amorphous TiO₂ surface bearing 4.1 OH groups per nm², reaction [C4H10O3P]H* + HfCl4 → [C4H10O3P]HfCl3* + HCl at a full inhibitor layer of butylphosphonic acid (bound by BuPO3H2 + OH* → PC4H10O3* + H2O; 3.4 per nm²), less one molecule per cell,, 1.46 nm² cell by HSE06-D3(BJ)//r²SCAN+rVV10 (remark: not checked against measurements; one patch of a glass that a learned potential made; the reference layer relaxed to a lower form) -> reaction energy with the products still adsorbed, referenced to the separated reactants -0.87 eV
unsupported 6-cation-layer slab model of the rutile (P42/mnm) SnO₂ (101) surface, with 1 × (O added as a peroxide) on each face per 27 Å² cell by PBEsol on r²SCAN+rVV10 geometries (remark: not checked against measurements) -> γ_surf (mean of both faces, relative to the crystal and free O2 at 0 K) 1.9 J m⁻², excess energy over bulk rutile (space group P42/mnm) and isolated O₂ at 0 K 551.1 meV per cation, E_ads per O bound as peroxide (vs. bare film + O₂, negative if favorable) 0.665 eV, absolute electrostatic potential energy difference between the vacuum regions on either side of the slab 0.00 eV
Li₇Ge₂ (space group Cmmm), r2SCAN structure, axes c < a < b by r²SCAN + Boltzmann transport with a constant mean free path (remark: not checked against measurements) -> three-axis-averaged transverse orbital Δρ/ρ(0) at Bℓ = 100 T nm (ℓ the mean free path) 0.97 %, three-axis-averaged transverse orbital Δρ/ρ(0) at Bℓ = 1000 T nm (ℓ the mean free path) 42 %, orbital Δρ_∥/ρ_0 averaged over three axes at Bℓ = 100 T·nm 0.40 %, orbital Δρ_∥/ρ_0 averaged over three axes at Bℓ = 1000 T·nm 19 %
amorphous gallium-zinc oxide (1:5 Ga:Zn), H atom (of a hydroxyl; nearest O at 0.997 and 1.76 Å; its O has Zn at 1.92 Å (which has 4 O), Zn at 2.07 Å (4 O), Zn at 2.09 Å (4 O)) at interstitial H (charge +1; as a hydroxyl; nearest metals Zn at 2.3 Å, Zn at 2.4 Å, Zn at 2.5 Å, Zn at 2.7 Å and Zn at 3.0 Å) by LAK on r²SCAN geometries (remark: such values missed their lab check, which had only other elements; a learned potential made the glass) -> ²H quadrupole coupling C_Q (eQV_zz/h) 0.202 MHz, EFG asymmetry parameter η 0.04
gaseous Si(OMe)3(OiPr) by PBE0-D3(BJ) -> shortest Si–O bond distance between the central atom and a ligand 1.622 Å, maximum centre–ligand Si–O bond distance 1.625 Å, IAO partial charge of the central Si atom 1.82 e, q(Si) of the central atom from Bader analysis 3.27 e
4H-SiC, W on the Si site, 4H polytype, quasi-cubic (k) Si site, charge +2, no free-carrier scattering, 1e20 defects/cm³, averaged over directions by r²SCAN + T-matrix and Boltzmann transport (remark: this method missed its lab check on dopants that give free carriers; the defect's scattering is probably a little low) -> lattice thermal conductivity suppression (1 − κ_L/κ_L,0) at 300 K 71 %, increase in thermal resistivity at 300 K 5.6 m K/kW
(110)-oriented SrTiO₃/LaAlO₃ perovskite superlattice, 1 and 1 cation planes in turn, stress-free, space group Pmma, pseudocubic axes a ≤ b by r²SCAN+rVV10 (remark: not checked against measurements) -> unit cell parameter a 3.833 Å, unit-cell edge length b 3.833 Å, c 3.853 Å, cell volume per formula unit 56.62 Å3, average inter-octahedral bond angle at the shared anions 170.3 deg, maximum deviation of the cell angles from 90° 0.1 deg
CN(ads) on W(110), 1.14 nm² cell by rev-vdW-DF2 (remark: a forced packing, past saturation) -> WF at 7.9 per nm² 5.88 eV, average Bader charge per adsorbate at a coverage of 7.9 nm⁻² -1.17 e
the gas-phase dissociative electron attachment e⁻ + La(vinyl)Cl2 → LaCl2⁻ + C2H3 by ωB97M-V//ωB97X-D3(BJ) (remark: not checked against measurements) -> reaction threshold energy from thermochemistry at 0 K 2.27 eV
MFM capacitor of tetragonal (P4mm) KNbO₃ (001) with its VN(001) top and bottom electrodes shorted, 17 cation planes thick, ending in KO, rock-salt VN strained to fit the film, abrupt single-domain model, polarity named as it started, at the interface that the polarization points away from by r²SCAN+rVV10 (remark: not checked against measurements; the film lost most of its polarization as it relaxed) -> area-normalised count of contacts from film oxygen to electrode vanadium 6.3 per nm², shortest O(film)–V(electrode) distance 1.69 Å, average O–V contact length (O in the film, V in the electrode) 1.69 Å, area-normalised count of contacts from film potassium to electrode vanadium 31.7 per nm², shortest K(film)–V(electrode) distance 2.99 Å, average K–V contact length (K in the film, V in the electrode) 3.45 Å
AlN(10-10), with one NH2 on each top Al and one H on each top N, band of the umbrella of CH3 bonded to C (mixed with the wag of CH2 bonded to C and N; 4 modes per cell) at the reacting site after the step N-H* + Hf(NEtMe)4 → N-Hf(NEtMe)3* + HNEtMe, 0.9 nm² cell by rev-vdW-DF2 (remark: the product may have lower forms) -> intensity-weighted centroid of the harmonic frequencies 1347 cm-1
CH3O adsorbed on Al/Ni-terminated NiAl(110) by rev-vdW-DF2 -> shortest O-Al distance (adsorbate O, surface Al) 1.95 Å, shortest O-Ni distance (adsorbate O, surface Ni) 2.18 Å, intramolecular C–H bond length of the adsorbed species 1.10 Å, intramolecular C–O bond length of the adsorbed species 1.45 Å
gas-phase reaction NbF5 + H2 → NbHF4 + HF by r²SCAN-D4//PBE0-D3(BJ) (remark: not checked against measurements; the saddle lies below the separated products) -> one-step barrier height in enthalpy at 298 K with respect to the free reactants 141.4 kJ/mol
MgO, N on the O site, neutral, 1 unpaired electron by PBEsol -> distance between N and its 4 nearest Mg neighbours 2.12 Å, interatomic distance r between N and its 5th–6th closest Mg atoms 2.13 Å
Al-terminated Al₃Ti(110) with H at the transition state for inward diffusion, 1.4 H atoms/nm², between its most stable site on the surface and that up to 2.15 Å deep by rev-vdW-DF2 -> H vibrational frequency (lower of two transverse modes, frozen lattice) 1234 cm-1, higher frequency of the two H modes orthogonal to the reaction coordinate in a rigid host 1363 cm-1
dissociation of adsorbed MoBr₄ into adsorbed MoBr₃ and Br on I-precovered Mo(110) (5.3 I atoms per nm²), 1.12 nm² cell by RPBE//rev-vdW-DF2 (remark: the barrier may be too high, as the path starts above the reactants' lowest state; the layer rearranges into a higher form than its reference, and a lower one may exist; the barrier may be too low, as DFT didn't follow the whole path) -> transition-state energy referenced to the vapor-phase reactant 0.74 eV
(0001) surface of β-Si₃N₄ bearing 6.0 NH₂ and 6.0 NH per square nanometer, gain peak (mostly the twist of NH2 bonded to Mo and Si) in the infrared difference spectrum (after less before, reacting groups only, field normal to the surface, 20 cm-1 line width) of the step Mo(CO)6 → Mo(CO)5* + CO, 1.5 nm² cell by r²SCAN+rVV10 (remark: not checked against measurements; the product may have lower forms) -> infrared intensity per cell of a single line as high as the gain peak 30 km/mol
gas-phase dissociative electron attachment e⁻ + C6H5Br → C6H4Br (SMILES Brc1[c]cccc1) + H⁻, parent molecule: bromobenzene by PBE0-D3(BJ)//ωB97X-D3(BJ) (remark: not checked against measurements) -> reaction threshold energy from thermochemistry at 0 K 4.13 eV
C on O's site in a stack of amorphous HfO₂ between TaN(001) electrodes with 4.8 more O per nm², 2.0 Å from the electrode's outer plane at interface 1, at a site bonded to 2 Hf + 1 Ta, 8.0×10¹³ per cm² by PBEsol (remark: one site in one model; not checked against measurements) -> ΔE_f at the electrode Fermi energy (reference states: graphite, O₂ molecule) 5.60 eV
gas-phase reaction P(OiPr)3 + H2O → P(OH)(OiPr)2 + iPrOH by ωB97M-V//PBE0-D3(BJ) (remark: not checked against measurements; the barrier from the reactants' complex may be much higher) -> one-step barrier height in enthalpy at 298 K with respect to the free reactants 160.4 kJ/mol, one-step free-energy barrier at T = 298 K and p = 1 bar, measured from the isolated reactants 210 kJ/mol, one-step free-energy barrier at T = 500 K and p = 1 bar, measured from the isolated reactants 244 kJ/mol, one-step free-energy barrier at T = 700 K and p = 1 bar, measured from the isolated reactants 277 kJ/mol
I atom loss from gaseous RhI₄ to form RhI₃ by CCSD(T)//ωB97X-D3(BJ) (remark: not checked against measurements; a ground state's spin is unsure) -> BDE(0 K) 1.33 eV
ZrPtGe (space group Pnma), r2SCAN structure, axes b < a < c by PBEsol (remark: its Fermi surface is small, so slight doping could change this greatly) -> average Fermi velocity 3.16 ×10⁵ m/s
HfF4(100), reaction Hf(C2H5)2* + 2 F* → Hf vacancy + HfF2(C2H5)2(g) at a top Hf atom (originally bonded to 6 F), 1.52 nm² cell by rev-vdW-DF2//r²SCAN+rVV10 (remark: not checked against measurements) -> E_des of the etch product 2.42 eV
the aqueous cleavage of the Si-N bond of Si(NH2)(OH)2-NHSiH3 (a cluster model of silicon nitride) by OH⁻, 3 further explicit waters, etchant at 1 mol/L, associative path by PBE0-D3(BJ)/SMD//B3LYP-D4 (remark: this method missed its lab check) -> G_rel of the 3rd intermediate (adduct, T = 25 °C, zero at isolated reactants) -2.1 kJ/mol, free energy ΔG of the fourth reaction intermediate referenced to infinitely separated reactants (adduct, 25 °C) 41.6 kJ/mol, ΔG of the product complex vs. separated reactants (25 °C) -32.3 kJ/mol
model structure 3 for the SiO₂-on-Si(001) system, Si atom (bonded to 1 F at 1.61 Å and 3 Si at 2.31 to 2.37 Å; bonded to the added F; 0.9 Å into the Si from the interface) at a Si dangling bond (backed by three Si, a centre of the Pb family) with added F (charge 0; 0.5 Å into the Si from the interface) in a stack by r²SCAN ΔSCF on HSE06 geometries (remark: atoms' shifts narrowly missed their lab check; one small model of the interface; the frozen core made Si's shifts 12% too large in test molecules) -> ΔBE(Si 2p) vs. the interior mean of defect-free Si 0.99 eV
WO₃(001) (monoclinic, clean surface), ordered monolayer of the amine C12H27N (R-NH2 → RNH2*, R = dodecyl), 1.84 molecules per nm², 1 per cell by optB88-vdW on rev-vdW-DF2 geometries (remark: not checked against measurements) -> reaction energy per molecule relative to the uncoated surface and gas-phase molecules (negative = favorable) -2.83 eV
gas-phase reaction NbCl4I → NbCl4 + I by PBE0-D3(BJ) (remark: not checked against measurements) -> enthalpy of bond dissociation at 298 K 143.5 kJ/mol, ΔrS(298 K, 1 bar) 138 J/(mol K)
wurtzite AlN with Mg on 12.5% of the cation sites and Hf on 12.5% of the cation sites, with the dopants confined to every second basal plane, stress-free, Al36Mg6Hf6N48 cell by r²SCAN+rVV10 (remark: this method missed its lab check) -> k_t^2 10.4 %
hydroxylated monoclinic HfO2(-111), with 2.3 terminal OH and 2.3 bridging OH per nm², surface O atom (bonded to 3 Hf, and to Hf of the adsorbate; 1.2 Å below the adsorbate-free surface's top heavy atom) beside reacted HfCl4 (split into Cl3Hf (on Hf and O) and Cl (on Hf)), coverage 0.76 per nm² by r²SCAN ΔSCF on r²SCAN+rVV10 geometries (remark: its lab check passed, but had no case like this; other products may be lower) -> O 1s binding energy (referenced to the vacuum level of the adsorbate-free surface, calibrated to one measured line) 535.04 eV, ΔBE(O 1s) vs. the substrate peak -0.17 eV, ΔBE_initial(O 1s) vs. substrate peak -0.12 eV, final-state (screening) contribution to the O 1s binding energy shift from the substrate line -0.05 eV
TiSi₂(001) (Strukturbericht C54, clean surface), surface Ti atom (bonded to 7 Si, and to O of the adsorbate; level with the adsorbate-free surface's top heavy atom) beside reacted O3 (split into 3 × O (on Si and Ti)), coverage 0.64 per nm² by r²SCAN on r²SCAN+rVV10 geometries (remark: the thin slab distorts; the surface is metastable, as it has a lower form; other products may be lower) -> Ti Bader charge (ground state) 1.46 e, Q_Bader of Ti (final state, incl. core-hole charge) 1.07 e
Cu at the Mo/β-Si₃N₄ coincidence phase boundary, (110) plane of Mo against (0001) plane of β-Si₃N₄, substituting for Mo 1.2 Å from the interface plane, one solute atom per 1.05 nm², matched at 15:2 surface cells, rotated by 19.5°, Si3N4 strained by 3.6% and 1.5% by r2SCAN (remark: not checked against measurements; an idealized interface, with no sites tried inside the Si3N4) -> ΔE_seg (bulk Mo substitutional reference, negative = exothermic segregation) -1.29 eV
(1,5-cyclooctadiene)(ethylcyclopentadienyl)iridium adsorbed on α-cristobalite SiO2(101) with 4.9 single silanols per nm², coverage 0.61 per nm², intact by r²SCAN+rVV10 (remark: this method missed its lab check) -> E_ad (negative values indicate attraction to the surface) -1.03 eV